First-principles data

The reaction [C6H6N]* + GaMe3 → Me* + [C6H6N]GaMe2 (GaMe3 = trimethylgallium) at a full inhibitor layer of aniline (bound by aniline + OH* → C6H6N* + H2O; 4.2 per nm²) on a-HfO2 (6.7 OH/nm²) (1.19 nm² cell, gas at 10 Pa) was studied in transition-state theory on rev-vdW-DF2//r2SCAN+rVV10 (remark: not checked against measurements; from a constrained structure, not a true saddle; one patch of a glass that a learned potential made; with estimated vibrations), where its log10 k_fwd (k_fwd in s⁻¹, adsorbed reactant) at 250 °C equals -9.5.